Calculations on wurtzite GaN co-doped with Zn (16.7% of cation sites) and Ti (16.7% of cation sites) ((0001) film at 0% biaxial strain, one quasi-random Ga32Zn8Ti8N48 cell, single domain) with r2SCAN+rVV10 (remark: not checked against measurements) yield an elastic constant C11 of 314 GPa, an elastic constant C12 of 139 GPa, an elastic constant C13 of 114 GPa, an elastic constant C33 of 320 GPa and an elastic constant C44 of 79 GPa.

Calculations on wurtzite AlN with Y on 50% of the cation sites (stress-free, one quasi-random Al24Y24N48 cell, single domain) with r2SCAN (remark: not checked against measurements) yield a piezoelectric constant e33 of 2.56 C/m², a piezoelectric constant e31 of -0.76 C/m², a piezoelectric constant e15 of -0.27 C/m² and a piezoelectric constant e31,f of a clamped film of -2.43 C/m².

Calculations on an O atom (bonded to 1 In, 1 Ga and 1 Zn; 2.74 Å from the defect) at an O vacancy holding one H (charge -1; as H on metal; the missing O was bonded to 1 In, 1 Ga and 1 Zn; nearest metals In at 1.9 Å, Ga at 2.1 Å, Zn at 2.1 Å, Ga at 2.8 Å and Ga at 3.2 Å) in amorphous InGaZnO4 with LAK on r2SCAN geometries (remark: such values missed their lab check; a learned potential made the glass; it may ionize in a larger cell; metals trap two of the electrons, and in HSE06 such forms are almost never as stable as charge +1) yield a quadrupole coupling C_Q of ¹⁷O of 4.13 MHz.

With r2SCAN+rVV10, we obtain for AlN:Sc (8.33 cat%), layered hexagonal structure with the layers fixed flat (clamped to the wurtzite phase's (0001) plane at -1% biaxial strain, one quasi-random Al44Sc4N48 cell) an effective coordination number of Al of 3.4, a mean bond length of Al of 1.803 Å, an effective coordination number of Sc of 4.2, a mean bond length of Sc of 1.997 Å, an effective coordination number of N of 3.3 and a mean bond length of N of 1.812 Å.

With PBEsol + Boltzmann transport with a constant relaxation time, we obtain for cubic Ir2La (Fd-3m) (r2SCAN structure) (remark: the same calculation in r2SCAN missed its lab check on Hall coefficients for a constant mean free path) an ordinary weak-field Hall coefficient at 295 K (negative if electron-like) of -6.08 ×10⁻¹⁰ m³/C.

Calculations on Li on W's site in amorphous WN (mean over sites) with r2SCAN (remark: not checked against measurements; a learned potential made the glass; only 1 site gave a value; sites were chosen for an easy hop of the host's atom) yield a binding energy to a neighbouring W vacancy (positive if they attract) of -0.78 eV.

With PBEsol, we obtain for polar orthorhombic (Pca21) ZrO2 with Sc on 6.25% of the cation sites and compensating vacancies on 1.56% of the O sites ((001) film at +3% biaxial strain, one quasi-random Zr30Sc2O63 cell, lowest unconstrained path found for polarization reversal in 32 formula units) (remark: not checked against measurements; the path passes a structure below both polar states; its saddle is one of uniform reversal) a switching barrier of 5.2 meV per formula unit.

With RPBE ΔSCF on r2SCAN+rVV10 geometries, we obtain for a surface Ti atom (bonded to 8 Si, and to Cl of the adsorbate; 0.1 Å above the adsorbate-free surface's top heavy atom; one of 2 alike) beside reacted Cl2 (split into 2 × Cl (on Ti)) on pristine (001) facet of C54-type TiSi2 (coverage 0.64 per nm²) (remark: its lab check passed, but had no case like this; the thin slab distorts; the surface is metastable, as it has a lower form; other products may be lower) a core-level Ti 2p3/2 binding-energy shift (relative to the substrate's own line) of 0.88 eV.

With r2SCAN+rVV10, we obtain for one He atom in Si4O5N2 (amorphous) (at one cell's bottleneck, in a ring of 7 Si, 1 N and 6 O atoms, centred 1.94 Å from the nearest atom of the undisturbed glass, closest contact He to O 2.20 Å) (remark: not checked against measurements; a learned potential made the glass) a barrier to permeation (highest point of the easiest path through the glass, relative to the free gas) of 0.61 eV, a barrier to diffusion (highest point of the easiest path through the glass, relative to the lowest site) of 0.64 eV and a zero-point correction to the barrier to permeation of 0.06 eV.

Calculations on the reaction O-H* + HfCpCl3 → O-HfCl3* + CpH (HfCpCl3 = trichloro(cyclopentadienyl)hafnium) at a full inhibitor layer of bis(dimethylamino)dimethylsilane (bound by SiMe2(NMe2)2 + H* → SiC4H12N* + C2H7N; 2.1 per nm²) on amorphous SiO2 with 4.1 OH per nm² (1.45 nm² cell, gas at 10 Pa) with transition-state theory on HSE06-D3(BJ)//r2SCAN+rVV10 (remark: not checked against measurements; an unconfirmed saddle; one patch of a glass that a learned potential made; the separated products may be too high; the slab has a lower form; with estimated vibrations) yield a log10 of the net rate per site in s⁻¹, ignoring competing reactions (150 °C) of -19.0, a log10 of the net rate per site in s⁻¹, ignoring competing reactions (250 °C) of -15.9 and a log10 of the net rate per site in s⁻¹, ignoring competing reactions (350 °C) of -13.7.

With G0W0@r2SCAN + r2SCAN relaxation energies, we obtain for Sb incorporated on the Ga sublattice (SbGa) in GaAs (gallium monoarsenide) (remark: spin-orbit coupling matters here, and is left out; not converged with the cell's size; not checked against measurements) a transition level above valence band (+2/+1) of 0.79 eV and a transition level above valence band (+1/0) of 1.17 eV.

Calculations on Ni substituting for W at the Σ9 (114)[1-10] symmetric tilt grain boundary in bcc W (one Ni atom per 0.21 nm² of boundary, pulled along its normal at 0 K with the lateral lattice held, 34-site bicrystal 4.5 Å across at its narrowest with boundaries 13 Å apart) with RPBE (remark: not checked against measurements; usually a few % past an instability) yield an ideal tensile strength (the highest normal stress) of 26.5 GPa.

With transition-state theory on r2SCAN+rVV10, we obtain for the reaction Zn(C2H5)2(g) + H* → ZnC2H5* + C2H6(g) (exchange with a surface group; the molecule's C atom bonds to the surface group's H atom, and the rest of the molecule stays on the surface) at a surface P atom on H-capped InP(001)-2×2 (one H on each dimer, 1.39 nm² cell) (remark: not checked against measurements) a log10 of the rate of crossing the barrier in s⁻¹ (from the gas at 1 Torr, per free site, 400 °C) of -0.7, a log10 of the rate of crossing the barrier in s⁻¹ (from the gas at 1 Torr, per free site, 550 °C) of -0.4, a log10 of the rate of crossing the barrier in s⁻¹ (from the gas at 1 Torr, per free site, 700 °C) of -0.1, a log10 of the rate constant of crossing the barrier in s⁻¹ (from the adsorbed state, 400 °C) of 5.7, a log10 of the rate constant of crossing the barrier in s⁻¹ (from the adsorbed state, 550 °C) of 7.0 and a log10 of the rate constant of crossing the barrier in s⁻¹ (from the adsorbed state, 700 °C) of 7.8.

Calculations on Ga incorporated on the Hf sublattice (GaHf) in orthorhombic ordered Hf0.5Zr0.5O2 (Cmmm) with HSE06 (remark: a charge may not be stable; the carriers may be the host's own; the host's gap may be too narrow; not checked against measurements) yield a transition level above valence band (-1/-3) of 5.22 eV and a transition level below conduction band (-1/-3) of 0.10 eV.

With harmonic transition-state theory on optB88-vdW//rev-vdW-DF2, we obtain for the reaction Al(EtCp)I* → AlI* + (EtCp)* on Al/Ni-terminated NiAl(110) (remark: the same calculation in rev-vdW-DF2 missed its lab check on barriers) a log10 of the forward rate constant in s⁻¹ (200 °C) of 6.0, a log10 of the forward rate constant in s⁻¹ (300 °C) of 7.1, a log10 of the forward rate constant in s⁻¹ (400 °C) of 7.9 and a log10 of the backward rate constant in s⁻¹ (300 °C, per site at unit coverages) of 11.5.

With PBEsol + Kubo-Greenwood, we obtain for a random distribution of aluminum vacancies in tetragonal Al3Ti (titanium trialuminide) (I4/mmm) (D022 structure, 12.0 per 100 lattice sites, or 16% of the Al sites, atoms at rest, averaged over directions) (remark: not checked against measurements; the lattice partly rebuilt itself on relaxing; a cell changed shape, which a film might not allow; not fully relaxed) a residual resistivity of 147 μΩ cm and a residual resistivity per defect concentration of 12 μΩ cm per % of sites.

Calculations on a shorted capacitor of wurtzite ZnO (0001) between Nb-ended NbN(111) electrodes (8 cation planes thick, rock-salt NbN strained to fit the film, single domain, planes counted from the interface that the polarization points away from) with r2SCAN+rVV10 (remark: not checked against measurements; an interface reacted) yield a mean cation Bader charge in cation plane 7 of 0.90 e and a mean cation Bader charge in cation plane 8 of 0.32 e.

With ωB97M-V//r2SCAN+rVV10, we obtain for the reaction [C6H4N3]* + Ru(tmm)(CO)3 → [C6H4N3]Ru(tmm)(CO)2* + CO (Ru(tmm)(CO)3 = tricarbonyl(trimethylenemethane)ruthenium) at a full inhibitor layer of benzotriazole (bound by benzotriazole + NH2* → C6H4N3* + NH3; 3.4 per nm²), less one molecule per cell, on a-Si3N4 with an areal density of 4.3 per nm² for NH2 and 4.3 per nm² for NH (1.16 nm² cell) (remark: not checked against measurements; from a constrained structure, not a true saddle; its edge-sharing tetrahedra may be unusually reactive; one patch of a glass that a learned potential made; the slab has a lower form) a transition-state energy (relative to the separated reactants) of 1.03 eV and an activation barrier (from the adsorbed state) of 1.85 eV.

With r2SCAN+rVV10, we obtain for (1,3-cyclohexadiene)(p-cymene)ruthenium adsorbed on amorphous WO3 with 4.1 OH/nm² (model of the native oxide on W) (1.46 nm² cell) (remark: not checked against measurements; an electron probably moves on adsorption; one patch of a glass that a learned potential made; the adsorbed molecule is an ion) a molecular adsorption energy (negative if bound) of -1.26 eV.

With r2SCAN on r2SCAN+rVV10 geometries, we obtain for a surface Mo atom (bonded to 2 O and 10 Mo, and to N of the adsorbate; 1.0 Å below the adsorbate-free surface's top heavy atom) beside intact adsorbed SiMe2(NMe2)2 on O(2×1)/Mo(110) with threefold-hollow adsorption at θ_O = 0.5 (coverage 0.89 per nm²) a Bader charge of Mo (ground state) of 0.72 e and a Bader charge of Mo (with the core hole, counting its charge) of 0.26 e.

Calculations on wurtzite GaN co-doped with Li (2.08% of cation sites) and Zr (4.17% of cation sites) (stress-free, one quasi-random Ga45Zr2LiN48 cell) with r2SCAN+rVV10 (remark: not checked against measurements) yield a longitudinal sound speed along c at open circuit of 7.84 km/s.

Calculations on a C vacancy near the interface of SiO2 on 4H-SiC(1-100) (5.6 Å into the 4H-SiC from interface 1, at a site bonded to 4 Si) with HSE06 (remark: one site in one model; this method missed its lab check) yield a transition level above valence band of amorphous SiO2 (+1/0) of 3.83 eV and a transition level below conduction band of amorphous SiO2 (+1/0) of 3.64 eV.

With PBE0-D3(BJ)/SMD//B3LYP-D4, we obtain for the hydrolysis of the Si–H bond of the silicon cluster model Si(SiH3)3-H in water (3 further explicit waters, in pure water, an alternative to the lowest path found, direct path with no adduct) (remark: this method missed its lab check) a Gibbs energy barrier at 25 °C (largest rise from the reactants or any minimum reached first) of 140.3 kJ/mol.

With PBE0-D3(BJ)//ωB97X-D3(BJ), we obtain for the gas-phase dissociative electron attachment e⁻ + Pt(CO)2(NCMe) → Pt(CO)2⁻ + MeCN (NCMe: acetonitrile) (remark: not checked against measurements) a thermochemical threshold energy at 0 K of -0.61 eV.